* Ca3RuO6 in R-3, N substituting for O (site 2 of 2), 1 in 24: DFT-PBEsol net spin moment of the cell 7 μB, largest spin moment on one atom 1.123 μB
* Rb8SiGeO8 in P1: DFT-PBEsol (remark: doubtful) hole mass (harmonic mean over directions) 5.786 m_e